First-principles data

Within rev-vdW-DF2, the reaction Al(C2H5)Cl2* → Al(C2H5)Cl* + Cl* on Al-terminated NiAl(100) is found to have a transition-state Al–Cl bond length for the bond being broken of 3.24 Å, a ν‡ (magnitude of the imaginary frequency, fixed slab) of 86 1/cm, a net Bader charge on the adsorbate in the activated complex of -1.47 e and a zero-point energy correction to the forward activation energy of -0.02 eV.